Computed values

Task: estimate the DD-r²SCAN result for a complex of a substitutional gallium atom and manganese at an interstitial site (Ga_Si–Mn_i) in Si (net magnetization 5 μB (q = +1), 4 μB (q = 0)).
Answer: mass-weighted displacement ΔQ between the charge states (+1/0) 1.06 amu^½ Å and largest displacement of an atom between the charge states (+1/0) 0.07 Å

Q: What does LAK with a full core hole on r²SCAN geometries give for an O atom (neighbours Zn at 1.99 Å (which has 4 O), Zn at 2.03 Å (4 O), Zn at 2.05 Å (4 O), In at 2.11 Å (5 O)) in In-Ga-Zn oxide (amorphous, 1:3:2 metal atomic ratio) (sample 5, generated by quenching, no defect introduced, smeared by 1 eV, energy axis anchored to the peak position measured for ZnO) (remark: not checked against measurements; a learned potential made the glass)?
A: The peak cross-section of the O K-edge absorption (1st of 3 peaks) is 0.88 Mb, the peak cross-section of the O K-edge absorption (2nd of 3 peaks) is 0.89 Mb and the peak cross-section of the O K-edge absorption (3rd of 3 peaks) is 0.43 Mb.

Task: estimate the ωB97X-D3(BJ) result for the transition state of the gas-phase protolysis Cu(acac)2 + HN(CH3)2 → Cu(N(CH3)2)(acac) + Hacac (doublet path; Hacac: acetylacetone (enol), acac: acetylacetonate).
Answer: Cu-O distance (breaking bond) 2.36 Å, Cu-O Mayer bond order (breaking bond) 0.11, H-N distance (breaking bond) 2.14 Å, H-N Mayer bond order (breaking bond) 0.05, Cu-N distance (forming bond) 1.84 Å and Cu-N Mayer bond order (forming bond) 0.90

Q: What does DD-PBE0 on HSE06 geometries give for Cr on Hf's site in HfZrO4 [Pc] (polar orthorhombic phase, Hf and Zr in alternate (001) planes, charge 0, spin 1, about C1 symmetry, nucleus: Hf with 7 O at 2.03 to 2.40 Å, 3.48 Å from the atom with the most spin)?
A: The net spin on the atom (in its Voronoi cell) is 0.001 electrons.

Task: estimate the PBEsol result for the band of the antisymmetric C-H stretch of CH3 bonded to C (4 modes per cell) at the reacting site after the step O-HfCl3* + iPrOH → O-HfCl2(OiPr)* + HCl (earlier: HfCl4 binds at O-H and loses Cl as HCl) on Q³ α-cristobalite SiO2(101) surface (4.9 SiOH nm⁻²) (1.6 nm² supercell) (remark: not checked against measurements; another conformer than in r2SCAN+rVV10; the product may have lower forms).
Answer: infrared intensity (per cell, field normal to the surface) 24 km/mol

Task: estimate the HSE06 result for Re on Mg's site in MgO [Fm-3m] (net spin 3 μB at charge +2 and 2 μB at charge +1).
Answer: transition level above valence band (+2/+1) 3.63 eV and transition level below conduction band (+2/+1) 2.91 eV

Task: estimate the rev-vdW-DF2 result for the reaction Hf(N(CH3)2)2(NH3)(Cp)* → Hf(HN(CH3)2)(N(CH3)2)(NH2)(Cp)* on Hf/N-terminated HfN(100) (remark: this method missed its lab check; a much lower path may exist; further bonds break past the saddle).
Answer: activation barrier from the adsorbed reactant 1.27 eV

Q: What does vdW-DF2 give for C2H6 adsorbed on bare Pd(111) (coverage 0.95 per nm², intact) (remark: the same calculation in r2SCAN+rVV10 missed its lab check)?
A: The adsorption energy (negative if bound) is -0.26 eV.